Simulation summary

Task: estimate the MS1 result for CsZnCdBO₃Cl₂ (R3).
Answer: hole eff. mass (directional harmonic avg.) 2.409 mₑ and energy of mixing ΔE_mix (reference states: CsZn₂BO₃Cl₂ and CsCd₂BO₃Cl₂, both in space group R32) -0.968 meV atom⁻¹

Q: What does HISS give for Cs2CaMgAs2 (P-4m2) (remark: doubtful)?
A: The hole eff. mass (directional harmonic avg.) is 1.782 mₑ.